Simulation summary

LaO3 [Cmcm], (001) surface, 10.4 Å film / HSE06 hybrid DFT (remark: doubtful: the cell's symmetry or starting geometry may have kept it from a lower structure) / work function 5.30 eV
ordered HgSe₀.₁₂₅S₀.₃₇₅Te₀.₅ [No. 5] / Stillinger-Weber (force field) / bulk modulus B_0 51 GPa
InCu₄Mg [No. 216], Zn_In, 1/4 substitution / SG4 / substitutional energy 0.45 eV
Mo₅Ta₂Ti [No. 139] / r²SCAN+SOC / D(E) averaged from about 0.4 eV below to about 0.4 eV above E_F 0.795 states/eV per atom
BiPtHf₆ [No. 200] / r2SCAN meta-GGA / a 5.502 Å
ZrNiCuAl [P-6m2], (11-20) surface, 4.1 Å film / DFT (PBEsol) / surface energy σ 2.02 J m-2
TlMgF₃ fluoroperovskite / HSE06 hybrid DFT / calculated widest DOS gap near the Fermi level E_F 5.240 eV / calculated energy of the lowest unoccupied state relative to the highest occupied state 5.240 eV
ZrKF₅ [No. 71] / r2SCAN meta-GGA / heat of formation -3.77 eV per atom
Ba2PN3 [Cmcm] / PET-OMat-S (machine-learned potential) / mean atomic volume 17.7 Å³/atom
beta-Ge3N4 [P63/m] / HSE06 hybrid DFT / calculated widest DOS gap near the Fermi level E_F 3.703 eV / calculated energy of the lowest unoccupied state relative to the highest occupied state 3.703 eV
HfZr5N6 [P-62m] / PET-OMat-S (machine-learned potential) / bulk modulus B_0 209 GPa
Zn₄NiY [No. 187] / DFT (PBEsol) / elastic stiffness constant C33 207.1 GPa / elastic stiffness constant C44 55.48 GPa / Poisson's ratio from the Hill-averaged bulk and shear moduli 0.286